At the r2SCAN+rVV10 level, the tetragonal (P42/nmc) phase of HfO2 doped with In on 6.25% of cation sites, with 1.56% of the O sites vacant for charge compensation (Hf30In2O63 SQS supercell, one configuration, matched to the polar phase's (111) plane at 0% biaxial strain, own lowest-energy orientation) (remark: not checked against measurements; the tetragonal cell is distorted, and is tetragonal only on average) shows a theoretical band gap (counting any defect levels) of 4.05 eV.